Simulation summary

Calculations on tetragonal SiS2 (space group I-42d) (+1.6% biaxial strain in the (100) plane, other dimensions held) with GGA-PBEsol yield a computed band gap of 3.01 eV.
With DD-PBE0, we obtain for Ba1 Cd1 Mo1 O6 Sr1 (space group F-43m) (with the lattice vectors of BaSrZnMoO6) a computed band gap of 3.86 eV.
Calculations on titanium niobium silicide (TiNbSi2) (space group Pmc2_1) with optB86b-vdW yield a computed band gap of 0.00 eV.
With r2SCAN meta-GGA, we obtain for Ga4P3Sb (space group R3m) a computed band gap of 0.18 eV.
With HSE06 hybrid DFT, we obtain for Ca3MgO4 (space group Cmmm) (+1.6% uniaxial strain along [001], other dimensions held) a computed band gap of 5.58 eV.
With WC, we obtain for Cs1 S3 Si1 (space group P-1) a computed band gap of 2.21 eV.
With HSE06 hybrid DFT, we obtain for cesium magnesium beryllium iodide (CsMgBeI5) (space group P1) a computed band gap of 4.80 eV.
Calculations on magnesium zinc oxide (Mg4ZnO5) (space group Immm) ((010)-plane biaxial strain: -3%, cell clamped out of plane) with DD-PBE0 yield a computed band gap of 6.91 eV.
With HSE06+D3(BJ), we obtain for In3GaSe3S (space group R3m) (+1.5% shear strain between [1-100] and [0001]) a computed band gap of 1.25 eV.
Calculations on NbVB4 (space group Pmmm) (1 + 1 superlattice) with GGA-PBEsol yield a computed band gap of 0.00 eV.
Calculations on Sn3Ge2Pb (space group I-4m2) with HSE06 hybrid DFT yield a computed band gap of 0.00 eV.
Calculations on Al3 P1 Sb2 (space group I-4m2) with GLLB-SC yield a computed band gap of 1.72 eV.